First-principles data

With r²SCAN+rVV10 with HSE06 band edges, we obtain for wurtzite-stannite Cu2CdSiS4(010) grown on hexagonal ZnS(10-10) [4H polytype] a valence-band edge of Cu2CdSiS4 above that of ZnS of 0.569 eV and a conduction-band edge of Cu2CdSiS4 above that of ZnS of -0.515 eV. With r²SCAN+rVV10 with HSE06 band edges, we obtain for cubic CaTe(100) grown on monoclinic TiS3(001) a valence-band edge of CaTe above that of TiS3 of 1.02 eV and a conduction-band edge of CaTe above that of TiS3 of 1.96 eV. Calculations on Cc Cu2GeSe3(010) on Fd-3m La2Hf2O7(110) with r²SCAN+rVV10 with HSE06 band edges yield a valence-band edge of Cu2GeSe3 above that of La2Hf2O7 of 2.40 eV and a conduction-band edge of Cu2GeSe3 above that of La2Hf2O7 of -3.02 eV. Calculations on I4/mmm Nd2O2Te(103) on P-4m2 CdZnTe2(112) [zincblende (110)] with r²SCAN+rVV10 with HSE06 band edges (remark: 4f levels left out) yield a valence-band edge of Nd2O2Te above that of CdZnTe2 of -0.398 eV and a conduction-band edge of Nd2O2Te above that of CdZnTe2 of 0.245 eV. With r²SCAN+rVV10 with HSE06 band edges, we obtain for tetragonal PrOCl(001) grown on cubic Ge(100) (remark: 4f levels left out) a valence-band edge of PrOCl above that of Ge of -2.39 eV and a conduction-band edge of PrOCl above that of Ge of 2.83 eV. With r²SCAN+rVV10 with HSE06 band edges, we obtain for P-3m1 ZrS2(0001) on I4/mmm OsAl2(101), fit 3 a valence-band edge of ZrS2 above that of OsAl2 of -1.01 eV and a conduction-band edge of ZrS2 above that of OsAl2 of -0.369 eV. With r²SCAN+rVV10 with HSE06 band edges, we obtain for NaCl-type LiH(100) grown on stannite-type Cu2CdSnTe4(001) a valence-band edge of LiH above that of Cu2CdSnTe4 of -1.40 eV and a conduction-band edge of LiH above that of Cu2CdSnTe4 of 2.05 eV. Calculations on ferroelectric orthorhombic HfO2(100) grown on monoclinic BiVO4(010), lattice match 2 with r²SCAN+rVV10 with HSE06 band edges yield a valence-band edge of HfO2 above that of BiVO4 of -0.792 eV and a conduction-band edge of HfO2 above that of BiVO4 of 2.11 eV. With r²SCAN+rVV10 with HSE06 band edges, we obtain for Aea2 Si2CN4(100) on Fm-3m KI(100) a valence-band edge of Si2CN4 above that of KI of -1.11 eV and a conduction-band edge of Si2CN4 above that of KI of -0.0566 eV. With r²SCAN+rVV10 with HSE06 band edges, we obtain for Pmn21 Cu2MgSiS4(110) on R-3m AgScO2(01-12) a valence-band edge of Cu2MgSiS4 above that of AgScO2 of 1.35 eV and a conduction-band edge of Cu2MgSiS4 above that of AgScO2 of 0.940 eV. Calculations on rhombohedral RbLuO2(0001) grown on hexagonal BN(0001) with r²SCAN+rVV10 with HSE06 band edges yield a valence-band edge of RbLuO2 above that of BN of 4.46 eV and a conduction-band edge of RbLuO2 above that of BN of 4.11 eV. Calculations on trigonal CaZn2As2(0001) grown on trigonal MgI2(0001) with r²SCAN+rVV10 with HSE06 band edges yield a valence-band edge of CaZn2As2 above that of MgI2 of 3.04 eV and a conduction-band edge of CaZn2As2 above that of MgI2 of 0.114 eV. With r²SCAN+rVV10 with HSE06 band edges, we obtain for cubic BeSe(110) grown on cubic Ge(100), lattice match 3 a valence-band edge of BeSe above that of Ge of -2.03 eV and a conduction-band edge of BeSe above that of Ge of 0.632 eV. Calculations on chalcopyrite CuAlTe2(110) grown on cubic InP(110) with r²SCAN+rVV10 with HSE06 band edges yield a valence-band edge of CuAlTe2 above that of InP of 0.415 eV and a conduction-band edge of CuAlTe2 above that of InP of 1.14 eV. With r²SCAN+rVV10 with HSE06 band edges, we obtain for cubic CsPbCl3(100) grown on orthorhombic CaZrO3(010) a valence-band edge of CsPbCl3 above that of CaZrO3 of 2.72 eV and a conduction-band edge of CsPbCl3 above that of CaZrO3 of -1.36 eV. With r²SCAN+rVV10 with HSE06 band edges, we obtain for cubic LiCl(100) grown on cubic Si(100), lattice match 2 a valence-band edge of LiCl above that of Si of -3.40 eV and a conduction-band edge of LiCl above that of Si of 3.38 eV. Calculations on orthorhombic YF3(010) grown on TiO2(110) (P42/mnm) with r²SCAN+rVV10 with HSE06 band edges yield a valence-band edge of YF3 above that of TiO2 of -3.27 eV and a conduction-band edge of YF3 above that of TiO2 of 3.67 eV. With r²SCAN+rVV10 with HSE06 band edges, we obtain for orthorhombic AlGaN2(100) [wurtzite (11-20)] grown on ferroelectric orthorhombic HfO2(210) a valence-band edge of AlGaN2 above that of HfO2 of 1.30 eV and a conduction-band edge of AlGaN2 above that of HfO2 of -0.351 eV. Calculations on cubic InSb(110) grown on K2NiF4-type Ba2ZrS4(001) with r²SCAN+rVV10 with HSE06 band edges yield a valence-band edge of InSb above that of Ba2ZrS4 of 1.19 eV and a conduction-band edge of InSb above that of Ba2ZrS4 of -0.0837 eV. With r²SCAN+rVV10 with HSE06 band edges, we obtain for rhombohedral KLuS2(10-11) grown on TiO2(100) (P42/mnm) a valence-band edge of KLuS2 above that of TiO2 of 2.39 eV and a conduction-band edge of KLuS2 above that of TiO2 of 2.30 eV. Calculations on chalcopyrite MgGeAs2(100) grown on cubic Cs2PtCl6(111) with r²SCAN+rVV10 with HSE06 band edges yield a valence-band edge of MgGeAs2 above that of Cs2PtCl6 of 2.07 eV and a conduction-band edge of MgGeAs2 above that of Cs2PtCl6 of 0.431 eV. Calculations on Fd-3m ZnGa2O4(110) on Ia-3 La2O3(110) with r²SCAN+rVV10 with HSE06 band edges yield a valence-band edge of ZnGa2O4 above that of La2O3 of -0.853 eV and a conduction-band edge of ZnGa2O4 above that of La2O3 of -1.34 eV. With r²SCAN+rVV10 with HSE06 band edges, we obtain for orthorhombic SiSe2(010) grown on cubic RbMnF3(100) a valence-band edge of SiSe2 above that of RbMnF3 of -0.650 eV and a conduction-band edge of SiSe2 above that of RbMnF3 of -3.48 eV. Calculations on orthorhombic BaSiN2(010) grown on cubic Si(100), lattice match 2 with r²SCAN+rVV10 with HSE06 band edges yield a valence-band edge of BaSiN2 above that of Si of -0.277 eV and a conduction-band edge of BaSiN2 above that of Si of 2.74 eV.